First-principles data

| Compound | Symmetry | System | experimental value | Theory | Remark | E_form [eV/atom] |
|---|---|---|---|---|---|---|
| Ca3Au2Hg2Sb4 | P-3m1 | - | - | r2SCAN | - | -0.7 |
| MgIn2SnN4 | Pmm2 | - | - | RPA@r2SCAN | - | -0.1 |
| Mg2CuAl | P6_3/mmc | - | - | MS-PBEl | - | -0.1 |
| LiScTi2O6 | R3 | - | - | HSE06 | - | -3.2 |
| Ga2Te3 | Fmm2 | - | Ga2Te3 (F-43m): formation enthalpy = -193 kJ/mol (298 K, calorimetry) | LDA | doubtful: it includes the strain energy of another functional's geometry | -0.1 |
| InCo2AsP | Fmm2 | - | - | MACE-MPA-0 (machine-learned potential) | doubtful: it relaxed to a cell whose proportions differ from the given one's by over 8% | -0.2 |
| CdHg3S2TeSe | Imm2 | Imm2 site ordering, fraction of unlike pairs = 100% | - | GAM | doubtful: it includes the strain energy of another functional's geometry | -0.1 |
| La3Cu7Pd2 | R-3m | - | - | PBEsol | - | -0.3 |